HSE gives a single O-for-Se substitution in a freestanding 2H-WSe2 monolayer strained in plane to ε_xx = ε_yy = +2% (remark: a lower bound, as the guest's own compounds aren't counted; not checked against measurements) a neutral-state formation energy, W-rich, relative to O2 gas for O of -1.99 eV and a neutral-state formation energy, Se-rich, relative to O2 gas for O of -1.03 eV.
rev-vdW-DF2 gives N-for-S substitution in a freestanding 1T-phase ZrS2 monolayer (remark: depends on the cell's size; a lower bound, as the guest's own compounds aren't counted; not checked against measurements) a neutral-state formation energy, Zr-rich, relative to N2 gas for N of -0.92 eV and a neutral-state formation energy, S-rich, relative to N2 gas for N of 1.43 eV.
HSE gives vanadium on W's site beside C on S's site in free-standing monolayer 2H-WS2 (remark: a hybrid suits the metal reservoir poorly; not checked against measurements) a formation energy when neutral (from bcc V, graphite, bcc W and α-S) of 3.72 eV.
rev-vdW-DF2 predicts that substitutional defect Co_Mo in an unsupported 2H-MoSe2 sheet one monolayer thick (remark: not checked against measurements) has a neutral-state formation energy with hcp cobalt and body-centred cubic molybdenum as the reference phases of 3.20 eV.
HSE gives substitutional defect Se_Te in an unsupported 2H-MoTe2 sheet one monolayer thick (remark: a lower bound, as the guest's own compounds aren't counted; not checked against measurements) an E_form (neutral, Mo-rich, solid Se reservoir) of -1.09 eV and an E_form (neutral, Te-rich, solid Se reservoir) of -0.59 eV.
HSE predicts that Au adatom on a freestanding InSe monolayer (remark: not checked against measurements) has a neutral-state formation energy with face-centred cubic gold as the reference phase of 2.13 eV.
r2SCAN+rVV10 gives a single O-for-S substitution in a freestanding 2H-MoS2 monolayer strained in plane to ε_xx = ε_yy = +2% (remark: not checked against measurements) an E_f (q = 0) relative to O2 gas and α-S of -1.07 eV.
r2SCAN+rVV10 gives F on Se's site in free-standing monolayer PdSe2 (pentagonal) (remark: a lower bound, as the guest's own compounds aren't counted; not checked against measurements) a neutral-state formation energy, Se-rich, relative to F2 gas for F of -0.88 eV and a neutral-state formation energy, Pd-rich, relative to F2 gas for F of -1.14 eV.